Calculated properties

Q: What does DFT (r2SCAN) give for LaInWO₆ (P-31c)?
A: The electron density of states mass is 0.99 m_e, the effective density of conduction states at 300 K is 2.5e+19 per cm³, the distance to the next conduction band is 0.03 eV, the hole mass is 5.1 m_e, the hole density of states mass is 7.2 m_e and the effective density of valence states at 300 K is 4.9e+20 per cm³.

Task: estimate the r2SCAN+rVV10 result for Bi3ScS6 (R-3).
Answer: hole mass (in the ab plane) 1.4 m_e and hole mass (along c) 1.3 m_e

Q: What does r2SCAN+rVV10 give for RbHBrF (Cm)?
A: The volume is 22.9 Å³/atom.

Q: What does DFT (r2SCAN) give for HfTaNi4 (Imma)?
A: The absorption of a small sphere in water (400 to 700 nm) is 7.0 μm²/μm³ and the absorption of a small sphere in water (700 to 1350 nm) is 6.6 μm²/μm³.

Q: What does r2SCAN+rVV10 give for AgInBr₅ (C2/c)?
A: The nearest neighbours (In–Br) is 2.52 Å and the nearest neighbours (Ag–Br) is 2.62 Å.

Task: estimate the DFT (r2SCAN) result for K₄ReO₄ (C2/m).
Answer: Curie Weiss temperature -8.9 K

Task: estimate the DFT (r2SCAN) result for Zr2TiAg (P4/mmm).
Answer: interband ε2 (3 eV) 16 and interband ε2 (5 eV) 7.1

Task: estimate the r2SCAN+rVV10 shifted to the HSE06 gap result for C9H9Cl2N3O3S (P-1).
Answer: onset of direct absorption at 1 per μm 5.03 eV, calculated onset above band gap 0.03 eV, onset of direct absorption at 10 per μm 5.05 eV, direct absorption at 589 nm 0.00 per μm and efficiency of an ideal solar cell 0.5 μm thick by direct absorption 0.0 %

Task: estimate the r2SCAN with spin–orbit coupling result for Bi₂SiO₅ (C2/c).
Answer: valence spin splitting 0.00 meV, valence spin splitting coefficient α 0.00 eV Å, conduction spin splitting 0.00 meV and conduction spin splitting coefficient α 0.00 eV Å

Q: What does DFT (r2SCAN) give for PdGaAl4 (I41/amd)?
A: The resistivity times mean free path along worst axis is 18.2 ×10⁻¹⁶ Ω m².

Task: estimate the DFT (r2SCAN) result for Nd₃CuSnS₇ (P6₃).
Answer: mean Bader charge (Nd) 1.98 e, mean Bader charge (Cu) 0.39 e, mean Bader charge (Sn) 1.61 e and mean Bader charge (S) -1.13 e

Task: estimate the DFT (r2SCAN) result for Fe4ZnGaC2 (P-6m2).
Answer: field gradient Vzz (Zn) -4.50 ×10²¹ V/m², field gradient's asymmetry (Zn) 0.00, quadrupole coupling size (Zn) 13.3 MHz, highest NQR line (Zn) 3.98 MHz, field gradient Vzz (Ga) -10.2 ×10²¹ V/m² and field gradient's asymmetry (Ga) 0.00

Task: estimate the r2SCAN+rVV10 result for FrFe₂S₃ (Cmcm).
Answer: mean Bader charge (Fr) 0.84 e, mean Bader charge (Fe) 1.00 e and mean Bader charge (S) -0.95 e

Q: What does DFT (r2SCAN) give for Ni₂InSn₂ (Pmmn)?
A: The volume is 18.0 Å³/atom.

Task: estimate the r2SCAN+U result for BaMgVF6 (P-31c).
Answer: field gradient Vzz (Ba) -8.01 ×10²¹ V/m², field gradient's asymmetry (Ba) 0.00, quadrupole coupling size (Ba) 45.7 MHz, highest NQR line (Ba) 22.9 MHz, field gradient Vzz (Mg) 0.20 ×10²¹ V/m² and field gradient's asymmetry (Mg) 0.00

Task: estimate the DFT (r2SCAN) result for Ag₂MgInF₇ (Imma).
Answer: electron density of states mass 0.52 m_e, effective density of conduction states at 300 K 9.5e+18 per cm³, distance to the next conduction band 3.39 eV, hole mass 39 m_e, hole density of states mass 23 m_e and effective density of valence states at 300 K 2.8e+21 per cm³